Simulation summary

formula, space group, case, theory, remark, result
ordered Hf0.5Ti0.5Fe2, #164, -, MACE-MPA-0 (machine-learned potential), -, formation enthalpy -0.3 eV/atom
ordered Cs1.5Rb0.25K0.25AuP, #8, -, LDA, -, theoretical minimum vertical band gap 0.715 eV
RbGeBi, #186, -, PBEsol, -, cell volume per atom 35 Å³/atom
Ti4O5, I4/m, "+2% biaxial strain in the (001) plane, other dimensions held", PBEsol, -, N(E) within ~0.2 eV of E_F 0.482 states/eV per atom; E_strain 12.46 meV atom⁻¹; mean in-plane stress (negative in compression) 9.603 GPa
Ti2Ir2Co2ZnAl, #115, -, r2SCAN, -, N(E) within ~0.2 eV of E_F 0.316 states/eV per atom; DOS spin polarization near E_F 70.72 %; Hill shear modulus 83.74 GPa; Young's modulus (Voigt–Reuss–Hill average) 220.5 GPa; elastic stiffness c11 344.2 GPa; elastic stiffness c12 89.37 GPa
TiV2C2, #71, -, MS-B86bl, -, N(E) within ~0.2 eV of E_F 0.387 states/eV per atom
ordered Zn0.5Hg0.5S0.5Se0.5, #156, "ε_biax = -4.5% in the (10-10) plane, all other strains zero", PBEsol, -, lowest optical phonon frequency at Γ (imaginary shown as negative) 17.16 cm^-1
ordered Ba0.8Ca0.2O, #87, -, r2SCAN, doubtful, electron effective mass m* 0.56 m0
Na3Sr3Sb2Bi, #189, -, PBEsol, -, theoretical band gap 0.7 eV
Ba2SrTi3O9, #8, strained +4.5% in shear between [001] and [100], r2SCAN, -, average nearest-neighbour interatomic distance 2.058 angstrom; shortest Ti–neighbor distance in the first coordination shell 1.879 angstrom; longest Ti–X distance (X = first-shell neighbor) 2.133 angstrom
ordered Si0.5Sn0.5, #8, (001)-plane biaxial strain: -0.5%, LDA, -, E_strain 0.534 meV atom⁻¹; mean in-plane stress (negative in compression) -0.624 GPa
Zr2Ta5, #139, -, GAM, -, N(E) within ~0.2 eV of E_F 1.435 states/eV per atom
C42H24N16Se2, #2, -, r2SCAN+rVV10, -, N(E) within ~0.4 eV of E_F 0.066 states/eV per atom
In2PdAu3Sn3, #156, -, HSE06, -, cell volume per atom 23 Å³/atom
Al2AgAuO4, #187, -, HSE06, -, theoretical band gap 1.4 eV
Gd4PdO7, #12, -, optPBE-vdW, -, largest local magnetic moment (spin contribution) 6.762 Bohr magnetons
C10H6Cl2AuI4N2, #2, -, HSE06+D3(BJ), -, formation enthalpy 0.0 eV/atom
Cu8GaGe2, #71, -, HSE06, -, cell volume per atom 13 Å³/atom
scheelite-type CaMoO4, #88, -, r2SCAN, -, hole conductivity effective mass (directional harmonic mean) 2.155 m0
SrTlAlSe4, #125, -, SG4, -, cell volume per atom 28 Å³/atom
CoNiCl6, #162, -, LDA, "doubtful: the average over energy may be far from the value at the Fermi level itself, and can even change the other way", N(E) within ~0.2 eV of E_F 0.510 states/eV per atom
CdAsP, #5, external pressure of 1.5 GPa, PBEsol, -, N(E) within ~0.2 eV of E_F 0.316 states/eV per atom
ordered ZnW0.5Mo0.5N2, #187, -, AM05, -, formation enthalpy -0.6 eV/atom
KRhSe2, #166, -, DSH, -, theoretical band gap 2.0 eV